r2SCAN+rVV10 run on C14H8Cl5O3PS [P-1, No. 2] finished: hole mass (at 15° from a) = 2.1 m_e, hole mass (at 20° from the normal to the ac plane) = 7.1 m_e
DFT (r2SCAN) run on Ta2NbMoB4 [Amm2, No. 38] finished: mean Bader basin volume (Ta) = 12.6 Å³, mean Bader basin volume (Nb) = 12.4 Å³, mean Bader basin volume (Mo) = 13.7 Å³, mean Bader basin volume (B) = 9.2 Å³
DFT (r2SCAN) run on FeRhAl2 [I4/mmm, No. 139] finished: interband ε2 (3 eV) = 9.9, interband ε2 (5 eV) = 8.6
DFT (r2SCAN) run on K3Na2LiPoO6 [Cc, No. 9] finished: electrons per atom (filled shells, K 3p) = 6.0, band centre from the valence band top (filled shells, K 3p) = -12.32 eV, electrons per atom (filled shells, Po 6p) = 1.4, band centre from the valence band top (filled shells, Po 6p) = -3.84 eV, electrons per atom (filled shells, O 2p) = 5.2, band centre from the valence band top (filled shells, O 2p) = -1.22 eV
DFT (r2SCAN) run on Ba2MgPt4Zn3 [P-4m2, No. 115] finished: quadrupole coupling size (Mg) = 3.39 MHz, highest NQR line (Mg) = 1.02 MHz
DFT (r2SCAN) run on Rb2HfMoN4 [I-4, No. 82] finished: electron density of states mass = 1.2 m_e, effective density of conduction states at 300 K = 3.3e+19 per cm³, distance to the next conduction band = 0.45 eV, hole mass = 1.0 m_e, hole density of states mass = 1.7 m_e, effective density of valence states at 300 K = 5.7e+19 per cm³
DFT (r2SCAN) run on Bi(SeO3)Cl [Pnma, No. 62] finished: nearest neighbours (Se–O) = 1.70 Å, nearest neighbours (Bi–O) = 2.23 Å, nearest neighbours (Bi–Cl) = 2.97 Å
DFT (r2SCAN) run on TiRh2Ir [P4/mmm] finished: states at the Fermi level per eV per atom of its element (Ti 3d) = 0.57, states at the Fermi level per eV per atom of its element (Rh 4d) = 0.56, states at the Fermi level per eV per atom of its element (Ir 5d) = 0.66
DFT (r2SCAN) run on La3Au4Si4 [Immm, No. 71] finished: interband ε2 (0.5 eV) = 34, interband ε2 (0.75 eV) = 20, interband ε2 (1 eV) = 23, interband ε2 (1.25 eV) = 30, interband ε2 (1.5 eV) = 23, interband ε2 (2 eV) = 22
r2SCAN+U+rVV10 run on CuAmBr6 [C2/m, No. 12] finished: net moment = 0.50 μB per atom
hybrid DFT (HSE06) run on Li2MgH4 [Pbam, No. 55] finished: theoretical band gap = 4.57 eV
DFT (r2SCAN) run on Sc4GeN2S [P-6m2, No. 187] finished: elastic constant (C11) = 261 GPa, elastic constant (C12) = 71.5 GPa, elastic constant (C13) = 77.2 GPa, elastic constant (C33) = 274 GPa, elastic constant (C44) = 101 GPa
DFT (r2SCAN) run on YScGa6 [P-6m2, No. 187] finished: permittivity at 633 nm (ε1) = -1.6, permittivity at 633 nm (ε2) = 42
r2SCAN+rVV10 run on RbPbInCl6 [P-31c, No. 163] finished: hole mass (in the ab plane) = 15 m_e, hole mass (along c) = 28 m_e
DFT (r2SCAN) run on Y3CuGa12 [P4/mmm, No. 123] finished: interband ε2 (0.5 eV) = 95, interband ε2 (0.75 eV) = 63, interband ε2 (1 eV) = 59, interband ε2 (1.25 eV) = 55, interband ε2 (1.5 eV) = 48, interband ε2 (2 eV) = 34
DFT (r2SCAN) run on Mg3Ni [P42/mnm, No. 136] finished: mean Bader charge (Mg) = 1.31 e, mean Bader charge (Ni) = -3.93 e